Calculated properties

formula	symmetry	method	G-modulus [GPa]	Young's modulus [GPa]
Nd4B4O11F2	#15	r2SCAN+rVV10	76	197
Zr5Si3B	#193	DFT-r2SCAN	100	242
Sn5SbTe4	#139	r2SCAN+rVV10	26	66
RuTeSe	P213	r2SCAN+rVV10	93	227
LaVO3 (lanthanum vanadium oxide)	#62	DFT-r2SCAN	73	194
KZn2(BO3)F2	#155	DFT-r2SCAN	24	59
intermetallic Ta2Re	#164	DFT-r2SCAN	108	284
double perovskite Sr2TbRuO6	-	DFT-r2SCAN	71	185
intermetallic Fe5Pd4	#139	DFT-r2SCAN	46	128
Cu2BeGeS4	#82	DFT-r2SCAN	45	117
Mg3N2	Pn-3m	DFT-r2SCAN	89	211
Hf2(CN2)N2	#164	r2SCAN+rVV10	26	75
Fe2GeO5	#58	r2SCAN+U	57	148
YSc4Zr	Amm2	DFT-PBEsol	33	83
Ru7Ge (ruthenium germanide)	#65	DFT-r2SCAN	127	332
MnTi2S6 (manganese titanium sulfide)	#164	r2SCAN+rVV10	29	71